{"formula": "the aqueous cleavage of the Si-Si bond of SiH(OSiH3)2-SiH3 (a cluster model of silicon's native oxide) by HF with H3O⁺", "case": "3 further explicit waters, etchant at 1 mol/L, its parts already together, associative path", "xc": "PBE0-D3(BJ)/SMD//B3LYP-D4", "remark": "this method missed its lab check", "ΔGRC relative to isolated reactants (T = 25 °C) [kJ/mol]": 33.6, "relative Gibbs free energy of TS1 (Si-F bond forming and 2 H transfers, 25 °C, separated reactants set to zero) [kJ/mol]": 70.5, "Gibbs free energy of the intermediate (adduct) relative to the separated reactants at 25 °C [kJ/mol]": 65.9, "TS2 free energy referenced to the infinitely separated reactants (Si–Si bond rupture and H transfer, 25 °C) [kJ/mol]": 125.0, "ΔGPC relative to isolated reactants (T = 25 °C) [kJ/mol]": -85.0}
{"formula": "Si–O bond cleavage in Si(GeH3)3-OH (a cluster model of SiGe) by F⁻ in aqueous solution", "case": "3 further explicit waters, etchant at 1 mol/L, associative path", "xc": "ωB97M-V/SMD//B3LYP-D4", "remark": "this method missed its lab check", "ΔGRC relative to isolated reactants (T = 25 °C) [kJ/mol]": 18.3, "ΔG‡(TS1) vs. separated reactants (Si–F formation, 25 °C) [kJ/mol]": 44.2, "Gibbs free energy of the intermediate (adduct) relative to the separated reactants at 25 °C [kJ/mol]": 30.0, "Gibbs energy change from the separated reactants to transition state 2 (Si–O bond scission accompanied by 2 hydrogen transfers) at 25 °C [kJ/mol]": 85.8, "ΔGPC relative to isolated reactants (T = 25 °C) [kJ/mol]": 79.2}
{"formula": "low-k OSG Si-C scission by OH⁻(aq) with N(CH3)4⁺(aq) (cluster model Si(OSiH3)(OH)2-CH3)", "case": "3 further explicit waters, etchant at 1 mol/L, its parts already together, associative path", "xc": "ωB97M-V/SMD//B3LYP-D4", "remark": "this method missed its lab check", "ΔGRC relative to isolated reactants (T = 25 °C) [kJ/mol]": -12.4, "ΔG‡(TS1) vs. separated reactants (Si–O formation, 25 °C) [kJ/mol]": 39.5, "Gibbs free energy of the intermediate (adduct) relative to the separated reactants at 25 °C [kJ/mol]": 23.8, "Gibbs free energy change ΔG on going from the separated reactants to the second TS (Si–C scission and hydrogen transfer) at 25 °C [kJ/mol]": 118.8, "ΔGPC relative to isolated reactants (T = 25 °C) [kJ/mol]": -111.8}
{"formula": "the aqueous cleavage of the Si-O bond of Si(NH2)2(OH)-OSiH3 (a cluster model of silicon oxynitride) by H3PO4 with H3O⁺", "case": "3 further explicit waters, etchant at 1 mol/L, its parts already together, associative path", "xc": "LC-ωPBE-D3(BJ)/SMD//B3LYP-D4", "remark": "this method missed its lab check", "ΔGRC relative to isolated reactants (T = 25 °C) [kJ/mol]": -19.0, "activation free energy ΔG‡ from the isolated reactants to TS1 at 25 °C (H transfer with formation of the Si-O bond) [kJ/mol]": -11.5, "relative Gibbs energy of intermediate 1 (adduct, 25 °C, separated reactants = 0) [kJ/mol]": -41.8, "G(TS2) − G(separated reactants) for H transfer at 25 °C [kJ/mol]": -20.4, "ΔG(IM2) relative to isolated reactants (adduct, T = 25 °C) [kJ/mol]": -27.2, "Gibbs free energy of TS3 (H transfer) relative to the separated reactants at 25 °C [kJ/mol]": -16.8}
{"formula": "HF2⁻/NH4⁺ attack on the Si–N bond of Si(OSiH3)3–NHSiH3 (SiON cluster model) in water", "case": "3 further explicit waters, etchant at 1 mol/L, its parts already together, associative path", "xc": "r2SCAN-D4/SMD//B3LYP-D4", "remark": "this method missed its lab check", "ΔGRC relative to isolated reactants (T = 25 °C) [kJ/mol]": 29.0, "activation free energy ΔG‡ from the isolated reactants to TS1 at 25 °C (H transfer with formation of the Si-F bond) [kJ/mol]": 45.6, "relative Gibbs energy of intermediate 1 (adduct, 25 °C, separated reactants = 0) [kJ/mol]": 27.5, "G(TS2) − G(separated reactants) for H transfer at 25 °C [kJ/mol]": 36.8, "ΔG(IM2) relative to isolated reactants (adduct, T = 25 °C) [kJ/mol]": 4.4, "Gibbs free energy of TS3 (Si-N bond cleavage) relative to the separated reactants at 25 °C [kJ/mol]": 23.1}
{"formula": "Si–Si bond rupture in aqueous medium with F⁻ as the etching species (silicon represented by the cluster Si(SiH3)F2–SiH3)", "case": "6 further explicit waters, etchant at 1 mol/L, associative path", "xc": "ωB97M-V/SMD//B3LYP-D4", "remark": "this method missed its lab check", "ΔGRC relative to isolated reactants (T = 25 °C) [kJ/mol]": 6.8, "Gibbs energy of the first transition state relative to the separated reactants (Si-F forms and Si-O forms, 25 °C) [kJ/mol]": 40.9, "relative Gibbs energy of intermediate 1 (adduct, 25 °C, separated reactants = 0) [kJ/mol]": 5.6, "G(TS2) − G(separated reactants) for the Si–Si bond-breaking step at 25 °C [kJ/mol]": 43.4, "second-intermediate free energy referenced to the free reactants (bond broken, entering group bonded to the centre, 25 °C) [kJ/mol]": 26.0, "Gibbs free energy of TS3 (H transfer) relative to the separated reactants at 25 °C [kJ/mol]": 27.7}
{"formula": "Si-Si back-bond oxidation of edge SiF2-Si on an H-saturated Si10 cluster mimicking a (100) silicon face, by peroxyacetic acid and HF in water", "case": "3 further explicit waters, etchant at 1 mol/L, its parts already together, multistep oxidation", "xc": "ωB97M-V/SMD//B3LYP-D4", "remark": "this method missed its lab check", "ΔGRC relative to isolated reactants (T = 25 °C) [kJ/mol]": 20.0, "activation free energy ΔG‡ from the isolated reactants to TS1 at 25 °C (H transfer with formation of the Si-O bond) [kJ/mol]": 38.4, "Gibbs free energy of the intermediate (adduct) relative to the separated reactants at 25 °C [kJ/mol]": 38.0, "ΔG(TS2) vs. separated reactants (Si–O forming, Si–Si and O–O breaking, 2 H transfers, 25 °C) [kJ/mol]": 57.8, "ΔGPC relative to isolated reactants (T = 25 °C) [kJ/mol]": -516.1}
{"formula": "aqueous-phase scission of the silicon–oxygen bond in Si(OH)2F-OSi(OH)3 (a molecular model for SiO2) by H3PO4", "case": "1 further explicit water, etchant at 1 mol/L, associative path", "xc": "LC-ωPBE-D3(BJ)/SMD//B3LYP-D4", "remark": "this method missed its lab check", "ΔGRC relative to isolated reactants (T = 25 °C) [kJ/mol]": 1.5, "relative Gibbs energy of intermediate 1 (adduct, 25 °C, separated reactants = 0) [kJ/mol]": 17.8, "G(TS2) − G(separated reactants) for H transfer at 25 °C [kJ/mol]": 47.6, "ΔG(IM2) relative to isolated reactants (adduct, T = 25 °C) [kJ/mol]": 47.6, "Gibbs free energy of TS3 (Si-O bond cleavage) relative to the separated reactants at 25 °C [kJ/mol]": 53.8, "ΔGPC relative to isolated reactants (T = 25 °C) [kJ/mol]": 22.2}
{"formula": "aqueous cleavage of the Si-O bond of SiF-O at a corner of the cube Si8O12, whose other corners bear H (a cluster model of SiO2) by water (helped by H3PO4)", "case": "3 further explicit waters, etchant at 1 mol/L, associative path", "xc": "r2SCAN-D4/SMD//B3LYP-D4", "remark": "this method missed its lab check", "ΔGRC relative to isolated reactants (T = 25 °C) [kJ/mol]": 21.3, "activation free energy ΔG‡ from the isolated reactants to TS1 at 25 °C (H transfer with formation of the Si-O bond) [kJ/mol]": 63.9, "Gibbs free energy of the intermediate (adduct) relative to the separated reactants at 25 °C [kJ/mol]": 61.1, "Gibbs energy change from the separated reactants to transition state 2 (Si–O bond scission accompanied by 2 hydrogen transfers) at 25 °C [kJ/mol]": 62.6, "ΔGPC relative to isolated reactants (T = 25 °C) [kJ/mol]": 15.5}
{"formula": "the aqueous cleavage of the Sc-O bond of Sc(OH)2(H2O)-OSi(OH)3 (a cluster model of a silicate of Sc) by acid hydrolysis with H3O⁺", "case": "3 further explicit waters, etchant at 1 mol/L, hydrolysis", "xc": "ωB97M-V/SMD//B3LYP-D4", "remark": "this method missed its lab check; includes the metal's uptake of water; the metal may hold too few waters; forms with a further bridge, which can be much lower, were left out", "ΔGRC relative to isolated reactants (T = 25 °C) [kJ/mol]": -82.5, "ΔG‡ (Sc–O cleavage, 25 °C, vs. separated reactants) [kJ/mol]": -23.5, "ΔGPC relative to isolated reactants (T = 25 °C) [kJ/mol]": -65.3}
{"formula": "aqueous-phase rupture of the Si–O linkage by the HF/H3O⁺ pair in aluminum silicate modeled as the cluster Si(OH)3-OAl(OH)2(H2O)", "case": "3 further explicit waters, etchant at 1 mol/L, its parts already together, associative path", "xc": "r2SCAN-D4/SMD//B3LYP-D4", "remark": "this method missed its lab check; includes the metal's uptake of water; the metal may hold too few waters; forms with a further bridge, which can be much lower, were left out", "ΔGRC relative to isolated reactants (T = 25 °C) [kJ/mol]": -67.8, "ΔG‡(TS1) vs. separated reactants (Si–F formation, 25 °C) [kJ/mol]": -17.0, "relative Gibbs energy of intermediate 1 (adduct, 25 °C, separated reactants = 0) [kJ/mol]": -27.2, "Gibbs free energy change from the isolated reactants to the second transition state (involving 2 H transfers) at 25 °C [kJ/mol]": -21.3, "ΔG(IM2) relative to isolated reactants (adduct, T = 25 °C) [kJ/mol]": -44.8, "Gibbs free energy of TS3 (Si-O bond cleavage) relative to the separated reactants at 25 °C [kJ/mol]": -20.5}
{"formula": "aqueous oxidation of the Si-Si bond of SiH2(OH)-SiH3 (a silicon cluster model) by peracetic acid with HF", "case": "3 further explicit waters, etchant at 1 mol/L, its parts already together, multistep oxidation", "xc": "PBE0-D3(BJ)/SMD//B3LYP-D4", "remark": "this method missed its lab check", "ΔGRC relative to isolated reactants (T = 25 °C) [kJ/mol]": 17.7, "activation free energy ΔG‡ from the isolated reactants to TS1 at 25 °C (H transfer with formation of the Si-O bond) [kJ/mol]": 64.5, "Gibbs free energy of the intermediate (adduct) relative to the separated reactants at 25 °C [kJ/mol]": 62.5, "ΔG(TS2) vs. separated reactants (Si–O forming, Si–Si and O–O breaking, 3 H transfers, 25 °C) [kJ/mol]": 71.2, "ΔGPC relative to isolated reactants (T = 25 °C) [kJ/mol]": -503.0}
{"formula": "aqueous cleavage of the Si-Si bond of SiH2(NH2)-SiH3 (a cluster model of silicon-rich nitride) by HF", "case": "3 further explicit waters, etchant at 1 mol/L, associative path", "xc": "DLPNO-CCSD(T)/CBS//B3LYP-D4 plus ωB97M-V/SMD solvation", "remark": "this method missed its lab check", "ΔGRC relative to isolated reactants (T = 25 °C) [kJ/mol]": 13.4, "ΔG‡(TS1) vs. separated reactants (Si–F formation, 25 °C) [kJ/mol]": 23.1, "relative Gibbs energy of intermediate 1 (adduct, 25 °C, separated reactants = 0) [kJ/mol]": -38.8, "ΔG(IM2) relative to isolated reactants (adduct, T = 25 °C) [kJ/mol]": 14.8, "relative Gibbs energy of transition state 3 (separated reactants = 0), Si–Si bond cleavage, 25 °C [kJ/mol]": 54.5, "INT3 free energy at 25 °C referenced to infinitely separated reactants (after bond scission, with a new group on the reaction center) [kJ/mol]": 36.7}
{"formula": "aqueous cleavage of the Al-N bond of Al(OH)2(H2O)-NHAl(OH)2(H2O) (a cluster model of AlN) by NH2OH (by its O)", "case": "3 further explicit waters, etchant at 1 mol/L, a path on which the metal first binds the new group", "xc": "ωB97M-V/SMD//B3LYP-D4", "remark": "this method missed its lab check; includes the metal's uptake of water; the metal may hold too few waters; forms with a further bridge, which can be much lower, were left out", "ΔGRC relative to isolated reactants (T = 25 °C) [kJ/mol]": -20.3, "ΔG‡(TS1) vs. separated reactants (Al–O formation, 25 °C) [kJ/mol]": 17.0, "ΔGPC relative to isolated reactants (T = 25 °C) [kJ/mol]": -62.1}
{"formula": "the aqueous cleavage of the Si-Si bond of SiH(OSiH3)2-SiH3 (a cluster model of silicon's native oxide) by F⁻ with NH4⁺", "case": "3 further explicit waters, etchant at 1 mol/L, its parts already together, associative path", "xc": "PBE0-D3(BJ)/SMD//B3LYP-D4", "remark": "this method missed its lab check", "ΔGRC relative to isolated reactants (T = 25 °C) [kJ/mol]": 27.7, "ΔG‡(TS1) vs. separated reactants (Si–F formation, 25 °C) [kJ/mol]": 43.4, "relative Gibbs energy of intermediate 1 (adduct, 25 °C, separated reactants = 0) [kJ/mol]": 30.6, "G(TS2) − G(separated reactants) for the Si–Si bond-breaking step at 25 °C [kJ/mol]": 62.1, "second-intermediate free energy referenced to the free reactants (bond broken, entering group bonded to the centre, 25 °C) [kJ/mol]": 48.2, "ΔG‡ of TS3 (step with 2 H transfers) with respect to the separated reactants at 25 °C [kJ/mol]": 57.2}
{"formula": "cleavage of the Si–O bond in the Ga silicate model cluster Si(OH)3-OGa(OH)2(H2O) by aqueous HF", "case": "3 further explicit waters, etchant at 1 mol/L, associative path", "xc": "PBE0-D3(BJ)/SMD//B3LYP-D4", "remark": "this method missed its lab check; includes the metal's uptake of water; the metal may hold too few waters; forms with a further bridge, which can be much lower, were left out", "ΔGRC relative to isolated reactants (T = 25 °C) [kJ/mol]": -2.3}
{"formula": "aqueous cleavage of the Si-O bond of Si(OH)3-OB(OH)2 (a cluster model of borosilicate glass) by F⁻ with NH4⁺", "case": "3 further explicit waters, etchant at 1 mol/L, its parts already together, associative path", "xc": "PBE0-D3(BJ)/SMD//B3LYP-D4", "remark": "this method missed its lab check", "ΔGRC relative to isolated reactants (T = 25 °C) [kJ/mol]": 0.7, "ΔG‡(TS1) vs. separated reactants (Si–F formation, 25 °C) [kJ/mol]": 42.1, "Gibbs free energy of the intermediate (adduct) relative to the separated reactants at 25 °C [kJ/mol]": 12.9, "Gibbs free energy of TS2 (Si–O bond cleavage) relative to the separated reactants at 25 °C [kJ/mol]": 50.7, "ΔGPC relative to isolated reactants (T = 25 °C) [kJ/mol]": 15.3}
{"formula": "Sc–O bond cleavage in ScCl2(H2O)-OSc(OH)2(H2O) (a cluster model of Sc2O3) by HF together with H3O⁺ in aqueous solution", "case": "3 further explicit waters, etchant at 1 mol/L, its parts already together, a path on which the metal first binds the new group", "xc": "r2SCAN-D4/SMD//B3LYP-D4", "remark": "this method missed its lab check; includes the metal's uptake of water; the metal may hold too few waters; forms with a further bridge, which can be much lower, were left out", "ΔGRC relative to isolated reactants (T = 25 °C) [kJ/mol]": -158.1, "ΔG‡(TS1) vs. separated reactants (Sc–F formation, 25 °C) [kJ/mol]": -130.3, "G_rel of the intermediate after coordination of a new non-water ligand to the metal and before bond cleavage (25 °C, reference: separated reactants) [kJ/mol]": -181.0, "Gibbs free energy of TS2 (Sc–O bond cleavage) relative to the separated reactants at 25 °C [kJ/mol]": -139.2, "ΔGPC relative to isolated reactants (T = 25 °C) [kJ/mol]": -174.6}
{"formula": "the aqueous cleavage of the Si-O bond of Si(OH)3-OH by H3PO4", "case": "2 further explicit waters, etchant at 1 mol/L, associative path", "xc": "ωB97M-V/SMD//B3LYP-D4", "remark": "this method missed its lab check", "ΔGRC relative to isolated reactants (T = 25 °C) [kJ/mol]": 14.6, "ΔG‡(TS1) vs. separated reactants (Si–O formation, 25 °C) [kJ/mol]": 44.0, "relative Gibbs energy of intermediate 1 (adduct, 25 °C, separated reactants = 0) [kJ/mol]": 41.9, "G(TS2) − G(separated reactants) for H transfer at 25 °C [kJ/mol]": 55.3, "ΔG(IM2) relative to isolated reactants (adduct, T = 25 °C) [kJ/mol]": 40.0, "Gibbs free energy of TS3 (Si-O bond cleavage) relative to the separated reactants at 25 °C [kJ/mol]": 41.2}
{"formula": "Si–O scission (cluster: Si(CH3)F2-OSiH3, model for: low-k OSG, etchant: aq. HF2⁻)", "case": "3 further explicit waters, etchant at 1 mol/L, associative path", "xc": "ωB97M-V/C-PCM//B3LYP-D4", "remark": "this method missed its lab check", "ΔGRC relative to isolated reactants (T = 25 °C) [kJ/mol]": 35.5, "ΔG‡(TS1) vs. separated reactants (Si–F formation, 25 °C) [kJ/mol]": 41.3, "relative Gibbs energy of intermediate 1 (adduct, 25 °C, separated reactants = 0) [kJ/mol]": 27.3, "ΔG(IM2) relative to isolated reactants (adduct, T = 25 °C) [kJ/mol]": 40.9, "ΔGPC relative to isolated reactants (T = 25 °C) [kJ/mol]": 14.5}
{"formula": "rupture of the B–O bond of B(OH)2-OSi(OH)3 (a molecular model of borosilicate glass) by the HF2⁻ anion in water", "case": "2 further explicit waters, etchant at 1 mol/L, associative path", "xc": "ωB97M-V/C-PCM//B3LYP-D4", "remark": "this method missed its lab check", "ΔGRC relative to isolated reactants (T = 25 °C) [kJ/mol]": -1.5, "ΔG‡(TS1) vs. separated reactants (B–F formation, 25 °C) [kJ/mol]": 52.6, "Gibbs free energy of the intermediate (adduct) relative to the separated reactants at 25 °C [kJ/mol]": 1.2, "Gibbs free energy of TS2 (B–O bond cleavage with H transfer) relative to the separated reactants at 25 °C [kJ/mol]": 32.5, "ΔGPC relative to isolated reactants (T = 25 °C) [kJ/mol]": -18.8}
{"formula": "reaction of the SiCN model cluster Si(CH3)(NH2)2-NHSiH3 with two molecules of HF in water that breaks the Si–N bond", "case": "3 further explicit waters, etchant at 1 mol/L, its parts already together, associative path", "xc": "PBE0-D3(BJ)/SMD//B3LYP-D4", "remark": "this method missed its lab check", "ΔGRC relative to isolated reactants (T = 25 °C) [kJ/mol]": -10.1, "relative Gibbs energy of intermediate 1 (adduct, 25 °C, separated reactants = 0) [kJ/mol]": -37.8, "ΔG(IM2) relative to isolated reactants (adduct, T = 25 °C) [kJ/mol]": -67.8, "G(TS3, Si-F forming) − G(separated reactants) at 25 °C [kJ/mol]": -41.5, "Gibbs free energy of the third intermediate (adduct) relative to the separated reactants at 25 °C [kJ/mol]": -73.2, "Gibbs free energy change at 25 °C from the separated reactants to transition state 4 (H-transfer step) [kJ/mol]": -50.8}
{"formula": "the aqueous cleavage of the Si-O bond of Si(OH)2F-OH by acid hydrolysis with H3O⁺", "case": "3 further explicit waters, etchant at 1 mol/L, associative path", "xc": "LC-ωPBE-D3(BJ)/SMD//B3LYP-D4", "remark": "this method missed its lab check; probably too high, as the hydronium must stay beside the bond", "ΔGRC relative to isolated reactants (T = 25 °C) [kJ/mol]": 31.7, "relative Gibbs energy of intermediate 1 (adduct, 25 °C, separated reactants = 0) [kJ/mol]": 65.5, "ΔG(IM2) relative to isolated reactants (adduct, T = 25 °C) [kJ/mol]": 60.0, "Gibbs free energy of the third intermediate (adduct) relative to the separated reactants at 25 °C [kJ/mol]": 64.7, "relative Gibbs energy of TS4 (Si-O bond breaking, 25 °C, separated reactants set to zero) [kJ/mol]": 68.4, "ΔGPC relative to isolated reactants (T = 25 °C) [kJ/mol]": 29.5}
{"formula": "Si–O bond scission by H3PO4(aq) at SiF2-O in the SiF2O(SiH2O) ring model of strained SiO2", "case": "3 further explicit waters, etchant at 1 mol/L, associative path", "xc": "LC-ωPBE-D3(BJ)/SMD//B3LYP-D4", "remark": "this method missed its lab check", "ΔGRC relative to isolated reactants (T = 25 °C) [kJ/mol]": 23.8, "relative Gibbs energy of intermediate 1 (adduct, 25 °C, separated reactants = 0) [kJ/mol]": -12.4, "Gibbs free energy change from the isolated reactants to the second transition state (involving 2 H transfers) at 25 °C [kJ/mol]": -12.0, "ΔG(IM2) relative to isolated reactants (adduct, T = 25 °C) [kJ/mol]": -31.0, "Gibbs free energy of TS3 (Si–O bond formation with H transfer) relative to the separated reactants at 25 °C [kJ/mol]": 14.8, "Gibbs free energy of the third intermediate (adduct) relative to the separated reactants at 25 °C [kJ/mol]": -23.6}